Calculated properties

Cu(P(CH3)3)(acac)/SiH(CH3)3 thermal ALD of Cu on Cu(111), doses: 10 Pa for 2 s then 100 Pa for 10 s, with 5 s purges, acac: acetylacetonate; a mean-field microkinetic model on RPBE//rev-vdW-DF2 (worse than guessing on published processes) (remark: this model missed its lab check; the model has no sink for the precursor's carbon, so any that stays limits growth; no growth of Cu; that may be false, as this functional puts deposition too far uphill); net GPC (Cu, 100 °C): 0.00 atoms/nm²; net GPC (Cu, 200 °C): 0.00 atoms/nm²; net GPC (Cu, 300 °C): 0.00 atoms/nm²; net GPC (Cu, 400 °C): 0.00 atoms/nm²